DFT results

crystal; symmetry; system; method; result
WV3Se8; -; neutral Se vacancy (site 4 of 4) in a sheet, 36-atom cell; DFT (r2SCAN); "density of states within about 0.4 eV of the Fermi level 0.318 states/eV per atom; spin polarisation near the Fermi level -5.59 %; net spin moment of the cell 6.846 μB; largest spin moment on one atom 0.996 μB"
Zr2Si; I4/mcm; -; DFT-PBEsol; density of states within about 0.4 eV of the Fermi level 0.594 states/eV per atom
BaSrCaFeO6; F-43m; Mg substituting for Ca, 1 in 4; DFT-PBEsol; "density of states within about 0.4 eV of the Fermi level 0.496 states/eV per atom; spin polarisation near the Fermi level -38.27 %; net spin moment of the cell 16 μB; largest spin moment on one atom 2.187 μB"
NiAs-type TiSe; P63/mmc; Bi substituting for Ti, 1 in 18; DFT (r2SCAN); density of states within about 0.4 eV of the Fermi level 0.721 states/eV per atom
MgSnIn₄Se₈; R3m, #160; neutral vacant indium site (Va_In) (4-fold site), 28-atom supercell; HISS; density of states within about 0.4 eV of the Fermi level 0.078 states/eV per atom
Ta₂CrWN₂; P4mm, #99; -; DFT (LDA); density of states within about 0.4 eV of the Fermi level 0.301 states/eV per atom
Ta₅VC₃; P3m1, #156; neutral vacant vanadium site (Va_V), 36-atom supercell; r2SCAN+SOC; density of states within about 0.4 eV of the Fermi level 0.330 states/eV per atom
Zr₂Rh₂In; P4/mbm, #127; neutral indium interstitial (Inᵢ), 30-atom supercell; DFT-PBEsol; density of states within about 0.4 eV of the Fermi level 0.640 states/eV per atom
Zr₆Ti₁₂O; R-3m, #166; neutral vacant zirconium site (Va_Zr), 38-atom supercell; DFT-PBEsol; density of states within about 0.4 eV of the Fermi level 1.215 states/eV per atom
WCoGe; P31m, #157; tin incorporated on the germanium sublattice (Sn_Ge) (9-fold site), substitution level 1/9; DFT (r2SCAN); "density of states within about 0.4 eV of the Fermi level 0.651 states/eV per atom; spin polarisation near the Fermi level -26.55 %; net spin moment of the cell 14.11 μB; largest spin moment on one atom 1.204 μB"
Mo₃VSe₈; Pmm2, #25; neutral vacant molybdenum site (Va_Mo) (site 3 of 3), 24-atom supercell; rMS-RPBEl; density of states within about 0.4 eV of the Fermi level 0.618 states/eV per atom
VW; Pm-3m, #221; titanium incorporated on the vanadium sublattice (Ti_V), substitution level 1/16; r2SCAN+SOC; density of states within about 0.4 eV of the Fermi level 0.927 states/eV per atom
TiCuAl₅; R3m, #160; neutral oxygen in an interstitial position (Oᵢ), 28-atom supercell; DFT (r2SCAN); density of states within about 0.4 eV of the Fermi level 0.516 states/eV per atom
Pd₆AuCu₂Sn₃; Pmmm, #47; -; hybrid DFT (HSE06); density of states within about 0.4 eV of the Fermi level 0.326 states/eV per atom
diamond cubic tin; -; substitutional ruthenium (Ru_Sn), substitution level 1/32; HISS; density of states within about 0.4 eV of the Fermi level 0.068 states/eV per atom
TiWCo₄; P-6m2, #187; hafnium incorporated on the titanium sublattice (Hf_Ti), substitution level 1/6; DFT (r2SCAN); "density of states within about 0.4 eV of the Fermi level 1.115 states/eV per atom; spin polarisation near the Fermi level -29.10 %; net spin moment of the cell 40.48 μB; largest spin moment on one atom 1.772 μB"
ordered La₃Sn₀.₅Ge₀.₅; P4/mmm, #123; neutral vacant germanium site (Va_Ge), 32-atom supercell; hybrid DFT (HSE06); density of states within about 0.4 eV of the Fermi level 1.010 states/eV per atom
Sc4IrCo2; R-3m; neutral Co-on-Ir antisite, 28-atom cell; DFT (LDA); density of states within about 0.4 eV of the Fermi level 0.654 states/eV per atom
Zr₂Ta₂MoC₅; Cm, #8; niobium incorporated on the tantalum sublattice (Nb_Ta) (site 1 of 2), substitution level 1/6; DFT (r2SCAN); density of states within about 0.4 eV of the Fermi level 0.289 states/eV per atom
cobalt distannide; I4/mcm, #140; zinc incorporated on the cobalt sublattice (Zn_Co), substitution level 1/8; hybrid DFT (HSE06); density of states within about 0.4 eV of the Fermi level 0.353 states/eV per atom
ordered W₀.₅Mo₀.₅Al; P4mm, #99; neutral vacant molybdenum site (Va_Mo), 32-atom supercell; DFT-PBEsol; density of states within about 0.4 eV of the Fermi level 0.504 states/eV per atom
NbSi₇C₈; P-4m2, #115; neutral vacant niobium site (Va_Nb), 64-atom supercell; r2SCAN+D3(BJ)-ATM+SOC; density of states within about 0.4 eV of the Fermi level 0.128 states/eV per atom
In₆GaN₇; R-3, #148; titanium incorporated on the indium sublattice (Ti_In), substitution level 1/12; DFT-PBEsol; density of states within about 0.4 eV of the Fermi level 0.165 states/eV per atom
η-Ti₄Cu₂O; -; nickel incorporated on the copper sublattice (Ni_Cu), substitution level 1/8; DFT (r2SCAN); "density of states within about 0.4 eV of the Fermi level 0.603 states/eV per atom; spin polarisation near the Fermi level -17.07 %; net spin moment of the cell 9.599 μB; largest spin moment on one atom 0.452 μB"
Ca₂IrSn₈; P4/mmm, #123; yttrium incorporated on the calcium sublattice (Y_Ca), substitution level 1/8; LAK; density of states within about 0.4 eV of the Fermi level 0.351 states/eV per atom
L10 NiPt; P4/mmm, #123; niobium incorporated on the nickel sublattice (Nb_Ni), substitution level 1/16; DFT-PBEsol; "density of states within about 0.4 eV of the Fermi level 1.437 states/eV per atom; spin polarisation near the Fermi level -32.29 %; net spin moment of the cell 12.7 μB; largest spin moment on one atom 0.658 μB"
RhPt₂Cu₈; C2/m, #12; neutral carbon in an interstitial position (Cᵢ), 33-atom supercell; DFT-PBEsol; density of states within about 0.4 eV of the Fermi level 0.488 states/eV per atom
Co2Ag3Cu3; C2/m; -; hybrid DFT (HSE06); "density of states within about 0.4 eV of the Fermi level 0.256 states/eV per atom; spin polarisation near the Fermi level -16.15 %; largest spin moment on one atom 1.987 μB"
Ti₆TaSiC₄; P-6m2, #187; -; DFT (r2SCAN); density of states within about 0.4 eV of the Fermi level 0.441 states/eV per atom
YAu4Zn3; R-3m; -; DFT (r2SCAN); density of states within about 0.4 eV of the Fermi level 0.350 states/eV per atom
Ca2Pt3AlSi4; C222; Pd substituting for Pt (4-fold site), 1 in 9; rev-vdW-DF2; density of states within about 0.4 eV of the Fermi level 0.355 states/eV per atom
Zr₃Ti₄NiSi₈; Pm, #6; neutral vacant silicon site (Va_Si) (site 1 of 8), 32-atom supercell; HSE12s; density of states within about 0.4 eV of the Fermi level 0.446 states/eV per atom